DFT results

At the DFT (PBEsol) level, a neutral silver vacancy in CaAg2ZnF8 [No. 12] (24-atom cell) shows a density of states within about 0.4 eV of the Fermi level of 0.328 states/eV per atom. According to DFT (PBEsol), Li3Ca3Zn5Sn [No. 44] has a volume of 20 Å³/atom. According to DFT (r2SCAN), the (100) surface of HfNb3CN2 [Imm2] (11.0 Å film) has a density of states within about 0.2 eV of the Fermi level of 0.470 states/eV per atom. According to DFT (PBEsol), a neutral lithium vacancy in LiCNS [No. 62] (32-atom cell) (remark: doubtful) has a net spin moment of the cell of 0.258 μB and a largest spin moment on one atom of 0.034 μB. At the DFT (r2SCAN) level, the (010) surface of BaLaAgS3 [P21/m] (6.4 Å film) shows an electron affinity of 2.6 eV. At the hybrid DFT (HSE06) level, ordered CdS0.8Se0.2 (11-20) [No. 166] (7.7 Å film) (remark: doubtful: it includes the strain energy of another functional's geometry) shows a surface energy of 0.5 J/m2. According to TASK, YInSe3 [R3c] has a mean electron effective mass of 0.46 m_e. According to r²SCAN+D3(BJ), an antimony atom occupying a tellurium lattice site (next to 3 Ga) in a sheet of In2Ga4Te3S3 (1 in 9) has a computed widest gap near the Fermi level of 1.432 eV and a computed gap between filled and empty levels of 0.000 eV.